Computed values

VAgAl2 [P4/mmm] | rMS-RPBEl | V/N 15.3 Å3/atom
Fr3HBrCl [C2/m, no. 12] | DFT-HSE06 | V/N 45.0 Å3/atom